Calculated properties

PBEsol gives a substitutional La impurity at the Y site in tetragonal Ge2 Mg1 Y2 in P4/mbm, No. 127 (1 in 12) a density of states within about 0.4 eV of the Fermi level of 0.332 states/eV per atom. r2SCAN predicts that W substituting for Sc in B2 ScCu in Pm-3m (1 in 16) has a density of states within about 0.4 eV of the Fermi level of 0.734 states/eV per atom. PBE gives rhombohedral Co1 Ni1 Si4 in R-3m, No. 166 a density of states within about 0.4 eV of the Fermi level of 0.188 states/eV per atom. PBEsol+D3(BJ) predicts that neutral interstitial O in hexagonal Ga2 Sr1 in P6/mmm, No. 191 (24-atom cell) has a density of states within about 0.4 eV of the Fermi level of 0.418 states/eV per atom. AM05 gives a neutral Ru vacancy defect (14-fold site) in monoclinic Al6 Ni1 Rh2 Ru3 in C2/m, No. 12 (24-atom cell) a density of states within about 0.4 eV of the Fermi level of 0.322 states/eV per atom. PBE predicts that tetragonal Al3 Cu1 Ru1 in I4mm, No. 107 (remark: doubtful) has a density of states within about 0.4 eV of the Fermi level of 0.297 states/eV per atom. optB86b-vdW gives ThPd4Al8 in I4/mmm a density of states within about 0.4 eV of the Fermi level of 0.344 states/eV per atom. PBEsol gives a neutral Si vacancy (next to 4 Hf, 2 Pt and 4 Si) in HfPtSi2 in Pmc21 (32-atom cell) (remark: doubtful: it relaxed to a cell whose proportions differ from the given one's by over 8%) a density of states within about 0.4 eV of the Fermi level of 0.477 states/eV per atom. PBEsol predicts that a substitutional O impurity at the N site (next to 3 Cr and 3 W) in trigonal Cr1 Mo1 N4 W2 in P-3m1, No. 164 (25% O) (remark: doubtful) has a density of states within about 0.4 eV of the Fermi level of 0.575 states/eV per atom. r2SCAN gives ZrW6 in Fmmm a density of states within about 0.4 eV of the Fermi level of 0.526 states/eV per atom. LDA gives tetragonal As1 Sn1 in I4/mmm, No. 139 a density of states within about 0.4 eV of the Fermi level of 0.400 states/eV per atom. SCAN gives rhombohedral Pd1 Ru1 Si4 in R-3m, No. 166 (remark: doubtful) a density of states within about 0.4 eV of the Fermi level of 0.343 states/eV per atom. PBE gives a neutral Hf vacancy defect in tetragonal Hf1 Ni2 Si2 in I4/mmm, No. 139 (25-atom cell) a density of states within about 0.4 eV of the Fermi level of 0.586 states/eV per atom. r2SCAN+rVV10 gives CdI2-type FeI2 a density of states within about 0.4 eV of the Fermi level of 0.759 states/eV per atom and a largest spin moment on one atom of 3.506 μB. When it is measured, the ordered moment is 3.7 μB (CdI2 type, for Fe). PBEsol gives tetragonal Al2 Pd3 in I4/mmm, No. 139 a density of states within about 0.4 eV of the Fermi level of 0.339 states/eV per atom. PBEsol gives tetragonal Ag3 Cu5 in I4/mmm, No. 139 a density of states within about 0.4 eV of the Fermi level of 0.308 states/eV per atom, a shear modulus (Hill average) of 47.27 GPa, a Young's modulus (Hill average) of 127.8 GPa, a highest zone-centre vibration of the computed cell of 247.1 cm⁻¹, a Poisson's ratio (Hill average) of 0.352 and a longitudinal speed of sound in a polycrystal of 4.574 km/s.